| Crystal | Space group | System | Theory | Result |
|---|---|---|---|---|
| AlZr₃GeSiSe₃ | Pmn2₁, orthorhombic | - | r²SCAN | average volume per atom 19.1 Å³ per atom |
| Ti12Co14Al33 | R-3m | - | r²SCAN | ρ 4.72 g cm⁻³; energy relative to competing phases 18 meV per atom; atomization energy per atom 4.59 eV per atom; DOS at the Fermi level 0.54 per eV per atom |
| α-trimagnesium dinitride | - | point defect Hᵢ | the study of a defect (r2SCAN, against HSE06's band edges) | formation energy of the defect with the Fermi level at mid-gap, under growth conditions that favour it 0.40 eV |
| Sr₂PtTiO₆ | P2₁/c, monoclinic | - | r²SCAN | ρ 7.06 g cm⁻³; energy relative to competing phases 0 meV per atom; atomization energy per atom 5.67 eV per atom |